compound; system; method; remark; Hf 4f7/2 binding energy shift relative to the substrate peak [eV]
HfO2(-111) (monoclinic, hydroxylated, 2.3 terminal OH nm⁻² + 2.3 bridging OH nm⁻²); "surface Hf atom (bonded to 6 O, and to I of the adsorbate; 1.6 Å below the adsorbate-free surface's top heavy atom; one of 3 alike) beside intact adsorbed TiI4, at a coverage of 0.76/nm²"; PBEsol ΔSCF on r2SCAN+rVV10 geometries; "its lab check passed, but had no case like this; a bond of the surface opens; less sure for a transition metal in a compound"; 0.12